With TM, we obtain for Ca3MgPNI2 [Pm, No. 6] a mean electron mass of 0.50 electron masses.
Calculations on GaAl2P2As [I-4m2, No. 119] with PBEsol (remark: doubtful) yield a mean electron mass of 0.33 electron masses.
Calculations on AgIn2SbTe2 [I-4m2, No. 119] with HSE06 yield a mean electron mass of 0.05 electron masses.
With LDA, we obtain for Li2PbSe3 [Imm2] a mean electron mass of 0.25 electron masses.
With MS-PBEl, we obtain for BeCdZn2Se4 [R3m, No. 160] a mean electron mass of 0.13 electron masses.
Calculations on magnesium metasilicate [Pmma, No. 51] with r²SCAN+D3(BJ) yield a mean electron mass of 0.43 electron masses.
Calculations on K2LiScBr6 [I4/m] with r²SCAN (remark: doubtful) yield a mean electron mass of 2.87 electron masses.
Calculations on RbIn4I5 [I4/m, No. 87] with PBEsol yield a mean electron mass of 0.36 electron masses.
Calculations on HgAl4As4Se [R3m, No. 160] with r²SCAN yield a mean electron mass of 0.13 electron masses.
With PBEsol, we obtain for ordered Ba0.5Sr0.5I1.5Cl0.5 [R3m, No. 160] a mean electron mass of 0.63 electron masses.
With r²SCAN+D3(BJ)-ATM, we obtain for In2BiSbS6 [Pmn21] a mean electron mass of 0.42 electron masses.
Calculations on Ca2PtH4 [I4/mmm, No. 139] with PBEsol (remark: doubtful: the gap is so narrow that the bands may be inverted) yield a mean electron mass of 0.14 electron masses.
Calculations on IrAlF6 [R-3, No. 148] with PBEsol yield a mean electron mass of 3.23 electron masses.
Calculations on CuMn2InS4 [I-42m] with r²SCAN yield a mean electron mass of 0.35 electron masses.
With LAK, we obtain for CdZn2SeTe2 [I-4m2] a mean electron mass of 0.12 electron masses.
With r²SCAN, we obtain for Na2ScAsS4 [P2/m, No. 10] a mean electron mass of 0.31 electron masses.
With PBEsol, we obtain for Ba3SrO3 [R3m, No. 160] (remark: doubtful: the gap is so narrow that the bands may be inverted) a mean electron mass of 0.28 electron masses.
Calculations on TiSiC2 [R3m, No. 160] with LDA yield a mean electron mass of 0.81 electron masses.
Calculations on Na4AuI2Cl [P2/m, No. 10] with mTASK yield a mean electron mass of 0.46 electron masses.
With PBEsol, we obtain for BaSr2Al3Sn3H3 [R3, No. 146] a mean electron mass of 0.32 electron masses.
Calculations on ordered Sr0.75Ca0.25H2 [I4/mmm, No. 139] with HSE12s yield a mean electron mass of 0.51 electron masses.
With HLE16, we obtain for ordered ZnS0.25Se0.25Te0.5 [R3m, No. 160] a mean electron mass of 0.22 electron masses.
With v2-sregTM, we obtain for ScGaSb2S6 [Pm, No. 6] a mean electron mass of 0.50 electron masses.
With LDA, we obtain for LiAgGa2Te4 [I-4, No. 82] a mean electron mass of 0.12 electron masses.
With HSE06, we obtain for TlBr2I [P63/mmc] a mean electron mass of 0.79 electron masses.
With r²SCAN, we obtain for KCsS [P63/mmc, No. 194] a mean electron mass of 0.33 electron masses.
With PBEsol, we obtain for Cs2KAl3Bi3H3 [R3] a mean electron mass of 0.06 electron masses.
With r²SCAN+rVV10, we obtain for W2CrSe4Te2 [P3m1, No. 156] (remark: not the ground state; doubtful) a mean electron mass of 1.67 electron masses.
With HSE06, we obtain for VH4O2BrCl [Cm] (remark: not the ground state) a mean electron mass of 0.41 electron masses.
Calculations on BaSrAlGa3O8 [P3] with PBEsol yield a mean electron mass of 0.36 electron masses.
Calculations on CsKCdO2 [C2/m, No. 12] with PBEsol yield a mean electron mass of 0.38 electron masses.
Calculations on ordered Bi2Te2Se0.5S0.5 [P2/m, No. 10] with r²SCAN+rVV10 yield a mean electron mass of 0.11 electron masses.